Calculations on Rb2AgNp3S8 in P1 with r²SCAN+rVV10 shifted to the HSE06 gap yield a n∞ of 2.66, an electronic contribution to the dielectric constant of 7.08, a n(589 nm) of 2.24, a Δn (long-wavelength limit) of 0.719, a double refraction for 589 nm light of 0.057 and a direct absorption edge (α = 1 μm⁻¹) of 0.89 eV.
Calculations on monoclinic C10H8N4O3S in P21, monoclinic with r²SCAN+rVV10 shifted to the HSE06 gap yield a n∞ of 1.80, an electronic contribution to the dielectric constant of 3.23, a n(589 nm) of 1.85, a Δn (long-wavelength limit) of 0.166, a double refraction for 589 nm light of 0.180 and an Abbe coefficient of 20.
Calculations on tetragonal CsAgCdTe2 (cesium silver cadmium telluride) in I-4m2, tetragonal with r²SCAN+rVV10 shifted to the HSE06 gap yield a n∞ of 2.57, an electronic contribution to the dielectric constant of 6.63, a n(589 nm) of 2.90, a Δn (long-wavelength limit) of 0.006, a double refraction for 589 nm light of 0.080 and a direct absorption edge (α = 1 μm⁻¹) of 1.97 eV.
With r²SCAN+rVV10 shifted to the HSE06 gap, we obtain for monoclinic Cs3HoTm2Se6 (cesium holmium thulium selenide) in C2/m, monoclinic a n∞ of 2.28, an electronic contribution to the dielectric constant of 5.21, a n(589 nm) of 2.42, a Δn (long-wavelength limit) of 0.061, a double refraction for 589 nm light of 0.084 and an Abbe coefficient of 12.